{"compound": "AgSeO4", "space_group": "#15", "system": "evaluated at temperature T = 300 K", "method": "r2SCAN", "median speed (heat carriers along the best direction) [km/s]": 1.9, "median lifetime (heat carriers along the best direction) [ps]": 9.3}
{"compound": "ScAg2", "space_group": "#139", "method": "r2SCAN", "phonon-limited resistivity at 300 K [μΩ cm]": 9.3}
{"compound": "Li2C2O2N8·4H2O", "space_group": "#2", "method": "r2SCAN+rVV10", "highest phonon frequency [cm-1]": 3653, "highest longitudinal phonon frequency at gamma [cm-1]": 3653, "mean phonon frequency [cm-1]": 945, "Debye temperature of the mean phonon frequency [K]": 1814, "widest phonon gap [cm-1]": 1677, "zero point energy [meV/atom]": 175.8}
{"compound": "Bi3FeO7", "space_group": "P21", "method": "r2SCAN+U and PBEsol+U", "remark": "signs depend on the cell's orientation", "piezoelectric strain coefficient (d34) [pC/N]": -1.4, "piezoelectric strain coefficient (d36) [pC/N]": 0.9}
{"compound": "HfTiSnO6", "space_group": "#102", "method": "r2SCAN", "rms displacement at 298 K (O, c) [Å]": 0.066, "rms displacement at 298 K (O, perpendicular to c) [Å]": 0.076}
{"compound": "NaGe2N3", "space_group": "#36", "system": "evaluated at temperature T = 300 K", "method": "r2SCAN", "frequency below which heat is carried (50%) [cm-1]": 72, "frequency below which heat is carried (90%) [cm-1]": 210}
{"compound": "Sr3MgNb2O9", "space_group": "P-3m1", "method": "r2SCAN", "volume [Å³/atom]": 12.8}
{"compound": "tungsten telluride", "space_group": "#187", "method": "r2SCAN+rVV10 and r2SCAN", "mean longitudinal polar phonon [meV]": 26}